{"compound": "B8 magnesium telluride", "system": "under biaxial strain of +3% in the (11-20) plane", "method": "PBEsol", "calculated energy band gap [eV]": 0.68, "expt.": "unstrained MgTe (phase not stated): band gap 3.6 eV"}
{"compound": "monoclinic AlGa3P3Sb", "space_group": "Cm", "method": "HLE16", "calculated energy band gap [eV]": 1.16}
{"compound": "trigonal VZrBr6", "space_group": "P-31m", "system": "at a pressure of 1.5 GPa", "method": "rVV10", "calculated energy band gap [eV]": 0.40}
{"compound": "cubic BiHf3", "space_group": "Pm-3n", "system": "at the lattice parameters of Nb3Bi", "method": "WC", "calculated energy band gap [eV]": 0.00}
{"compound": "orthorhombic NiYB2", "space_group": "Amm2", "system": "+2.25% axial strain along [100] at fixed cross-section", "method": "HSEsol", "calculated energy band gap [eV]": 0.00}
{"compound": "monoclinic PbCaTeBr2", "space_group": "P2/m", "method": "PBE0-1/3", "calculated energy band gap [eV]": 3.63}
{"compound": "monoclinic Mn2Ni3Co", "space_group": "P2/m", "system": "at the lattice parameters of CoNi3Al2", "method": "optB88-vdW", "calculated energy band gap [eV]": 0.00}
{"compound": "tetragonal Co2NbTaSi2", "space_group": "P-4m2", "system": "under biaxial strain of +0.75% in the (001) plane", "method": "DD-r2SCANH+SOC", "remark": "doubtful: the step to a band edge, which was taken from another method's bands, may not hold here", "calculated energy band gap [eV]": 1.32}